First-principles data

vapor-phase elimination of atomic H from GeH2F2 to give GeHF2 by PBE0-D3(BJ)//ωB97X-D3(BJ) (remark: not checked against measurements) → BDE(0 K) 3.39 eV
vapor-phase elimination of atomic H from HNCO to give NCO, parent molecule: isocyanic acid by ωB97M-V//ωB97X-D3(BJ) (remark: not checked against measurements) → BDE(0 K) 4.70 eV
reaction Nb(OH)2(g) → Nb(OH)(g) + OH(g) by CCSD(T)//ωB97X-D3(BJ) (remark: not checked against measurements) → BDE(0 K) 5.69 eV
gas-phase dissociation GaMe2(CF3) → GaMe2 + CF3 by B2GP-PLYP-D3(BJ)//ωB97X-D3(BJ) (remark: not checked against measurements) → BDE(0 K) 3.26 eV
the gas-phase dissociation BCl(NEt2) → BCl + NEt2 by ωB97M-V//ωB97X-D3(BJ) (remark: not checked against measurements) → BDE(0 K) 3.52 eV
gas-phase dissociation SbEtCl2 → SbEtCl + Cl by PBE0-D3(BJ)//ωB97X-D3(BJ) (remark: not checked against measurements) → BDE(0 K) 3.47 eV
vapor-phase elimination of atomic Br from PtBr2(CO)2 to give PtBr(CO)2 by PBE0-D3(BJ)//ωB97X-D3(BJ) (remark: not checked against measurements) → BDE(0 K) 2.85 eV
vapor-phase elimination of atomic F from IrHF2 to give IrHF by r2SCAN-D4//ωB97X-D3(BJ) (remark: not checked against measurements; a ground state's spin is unsure) → BDE(0 K) 5.06 eV
gas-phase dissociation ZrCpMe2 → ZrMe2 + Cp by r2SCAN-D4//ωB97X-D3(BJ) (remark: not checked against measurements; a ground state's spin is unsure) → BDE(0 K) 4.30 eV
gas-phase dissociation SiMeCl2 → SiCl2 + CH3 by ωB97M-V//ωB97X-D3(BJ) (remark: not checked against measurements) → BDE(0 K) 1.90 eV
the gas-phase dissociation GaH2Me → GaHMe + H by B2GP-PLYP-D3(BJ)//ωB97X-D3(BJ) (remark: not checked against measurements) → BDE(0 K) 3.36 eV
the gas-phase dissociation AsH(NH2) → AsH + NH2 by r2SCAN-D4//ωB97X-D3(BJ) (remark: not checked against measurements) → BDE(0 K) 2.66 eV